Computed values

HSE06 hybrid DFT gives an O vacancy near the interface of SiO2 on the polar faces of 4H-SiC (model 3) (0.8 Å into the amorphous SiO2 from interface 1, the Si face, (0001), of 4H-SiC against SiO2, at a site bonded to 2 Si) (remark: one site in one model; one charge is only metastable; this method missed its lab check) a (+2/0) charge transition level above the VBM of 4H-SiC of -0.22 eV, an ε(+2/0) relative to the conduction band minimum of 4H-SiC, measured downward of 3.36 eV, a +2/0 trap level above the valence band edge of amorphous SiO₂ of 2.33 eV, an E_CBM(a-SiO₂) − ε(+2/0) of 5.15 eV, a (+1/0) charge transition level above the VBM of 4H-SiC of -1.09 eV and an ε(+1/0) relative to the conduction band minimum of 4H-SiC, measured downward of 4.22 eV.